Relaxed structures from a DFT study of a recoiling O atom in InGaZnO4; layered, Ga/Zn-ordered structure, axes b < a < c, bonded to 2 Ga and 2 Zn, 182-atom cell at 0 K, 62° from pointing at a bonded neighbour, on a line that passes 0.5 Å from the O atom 4.2 Å ahead

They can include metastable forms, forms that only their symmetry keeps from distorting, and reference structures, such as a clean host or a free molecule. Many lattices were held, and may come from another functional. Learned potentials proposed many of the starting structures, and made any amorphous part.

A supercell after a recoil (26 Ga, 26 In, 104 O and 26 Zn atoms), relaxed in r2SCAN:
182
Lattice="-9.5233 -3.3002 -8.601 7.7656 -6.6004 -8.5974 3.7603 -9.9006 8.5998" pbc="T T T"
Zn -0.766 -9.963 -15.921
O -3.723 -8.266 -14.08
O -0.806 -9.987 -13.933
In -2.752 -9.938 -13.054
In 0.174 -8.259 -13.075
In 0.182 -11.57 -12.766
O 1.185 -13.336 -11.99
O 1.168 -9.786 -11.984
O -1.795 -8.285 -11.951
O -4.606 -6.637 -11.906
O -1.851 -11.533 -11.781
O 4.004 -8.265 -11.791
O 0.695 -11.559 -10.195
Ga -1.809 -8.284 -10.115
Zn 1.236 -13.425 -10.003
Zn 1.206 -9.694 -9.979
Zn 1.075 -16.548 -9.939
Ga 3.964 -11.57 -9.856
Ga -2.088 -11.537 -9.911
Zn -4.657 -6.623 -9.916
Zn 1.046 -6.645 -9.912
Ga 4.009 -8.245 -9.846
Ga -7.531 -4.995 -9.831
O 3.028 -6.633 -9.66
O 3.136 -13.257 -9.621
O 3.116 -9.886 -9.643
O -2.749 -9.809 -9.552
O -2.665 -6.719 -9.582
O -5.672 -4.992 -9.552
O 0.06 -14.882 -9.545
O -0.066 -8.279 -9.514
O 5.853 -8.254 -9.526
O -5.719 -8.244 -9.541
O -0.384 -11.616 -9.245
O 4.009 -14.88 -7.682
O 3.965 -11.558 -7.678
O 3.979 -8.267 -7.684
O -1.785 -5.068 -7.687
O -7.501 -5.002 -7.709
O 0.974 -16.508 -7.585
O 0.981 -13.188 -7.589
O -4.74 -9.918 -7.6
O 0.934 -9.906 -7.603
O 6.761 -9.921 -7.576
O 0.943 -6.682 -7.585
O -4.702 -6.642 -7.576
O 6.762 -6.615 -7.552
O -1.895 -11.519 -7.488
Zn 2.965 -16.524 -7.358
Ga 0.067 -14.839 -7.408
Ga 5.826 -11.569 -7.397
Ga -5.671 -8.274 -7.402
Ga 5.834 -8.268 -7.4
Ga -5.65 -5 -7.361
Ga 0.068 -5.013 -7.362
Zn -2.832 -13.218 -7.276
Zn 2.963 -13.224 -7.318
Ga 0.001 -11.552 -7.29
Zn 2.918 -9.915 -7.307
Zn -2.726 -9.753 -7.287
Ga -0.116 -8.296 -7.341
Zn -2.668 -6.85 -7.332
Zn 2.921 -6.651 -7.298
O 0.051 -14.852 -5.457
O -5.672 -8.308 -5.475
O 5.812 -8.295 -5.457
O 2.928 -16.499 -5.372
O 5.847 -14.879 -5.428
O 0.086 -11.575 -5.384
O 5.835 -11.583 -5.448
O 0.058 -8.289 -5.387
O -5.682 -4.977 -5.428
O 0.077 -4.986 -5.425
O -2.844 -13.249 -5.288
O 2.919 -13.243 -5.317
O -2.822 -9.884 -5.301
O 2.91 -9.926 -5.315
O 8.691 -9.878 -5.283
O -2.789 -6.661 -5.34
O 2.922 -6.626 -5.31
O -2.81 -3.337 -5.331
In 1.006 -16.507 -4.421
In -4.706 -6.647 -4.385
In -4.709 -3.314 -4.357
In 6.794 -16.521 -4.292
In -1.862 -14.882 -4.283
In 3.908 -14.88 -4.308
In 1.028 -13.239 -4.292
In 6.787 -13.223 -4.302
In -1.862 -11.577 -4.33
In 3.903 -11.582 -4.337
In -4.733 -9.925 -4.316
In 1.03 -9.93 -4.266
In 6.779 -9.933 -4.334
In 3.899 -8.278 -4.309
In 1.023 -6.633 -4.299
In -1.855 -4.984 -4.307
In 3.902 -4.978 -4.302
In 1.023 -3.332 -4.299
In -1.845 -8.283 -4.23
O 4.864 -16.547 -3.316
O -0.876 -13.23 -3.3
O 4.879 -13.226 -3.31
O -0.876 -9.956 -3.27
O -6.644 -9.933 -3.316
O 4.879 -9.932 -3.316
O -0.872 -6.61 -3.277
O 4.915 -6.625 -3.313
O -0.882 -3.33 -3.298
O 1.96 -14.926 -3.182
O 7.741 -14.87 -3.177
O -3.783 -11.577 -3.183
O 1.986 -11.597 -3.175
O 7.736 -11.558 -3.182
O -3.786 -8.286 -3.176
O 1.986 -8.274 -3.164
O -3.799 -4.983 -3.201
O 1.977 -4.983 -3.179
Zn -0.91 -13.239 -1.323
Zn 4.836 -13.228 -1.32
Ga -3.784 -11.593 -1.25
Zn 4.774 -9.951 -1.328
Zn -0.89 -9.941 -1.286
Zn -0.914 -6.611 -1.297
Zn 4.787 -6.582 -1.325
Zn -0.922 -3.323 -1.312
Ga 1.978 -14.917 -1.237
Ga 7.706 -14.875 -1.233
Ga 1.973 -11.606 -1.239
Ga 7.718 -11.556 -1.24
Ga -3.745 -8.304 -1.237
Ga 1.985 -8.281 -1.222
Ga 1.952 -4.969 -1.241
O 1.066 -13.266 -1.035
O -4.696 -13.238 -1.029
O 6.807 -13.213 -1.049
O -4.706 -9.941 -1.028
O 1.086 -9.944 -1.036
O 6.725 -9.926 -1.016
O -1.901 -8.284 -0.952
O 1.064 -6.629 -1.022
O 1.045 -3.33 -1.042
O 3.828 -14.884 -0.948
O 9.574 -14.885 -0.928
O -1.932 -11.592 -0.927
O 3.816 -11.6 -0.924
O 3.844 -8.263 -0.943
O -1.948 -4.964 -0.933
O 7.707 -14.886 0.896
O -3.77 -11.589 0.938
O 1.974 -11.615 0.929
O 7.728 -11.557 0.891
O 2.003 -8.286 0.917
O 1.985 -4.967 0.934
O 4.738 -13.251 1.033
O -0.99 -13.247 1.011
O -0.984 -9.922 0.991
O 4.722 -9.942 1.034
O -1.009 -6.62 1.008
Ga 9.573 -14.867 1.181
Ga -1.901 -11.585 1.181
Ga 3.825 -11.596 1.243
Ga -1.908 -8.279 1.229
Ga 3.863 -8.265 1.23
Zn 0.985 -13.295 1.278
Zn 6.717 -13.217 1.307
Zn 0.987 -9.949 1.306
Zn 0.974 -6.632 1.274
Zn 0.971 -3.316 1.322
O -1.874 -11.544 3.111
O 3.837 -11.584 3.18
O 3.847 -8.274 3.168
O 6.69 -13.226 3.294
O 0.934 -9.922 3.286
O 0.914 -6.634 3.268
In 1.902 -4.99 4.224
In 1.912 -11.578 4.285
In 4.786 -9.931 4.301
In 1.908 -8.277 4.28
O 2.887 -9.922 5.296
O 5.734 -11.589 5.431
Zn 2.862 -9.914 7.271
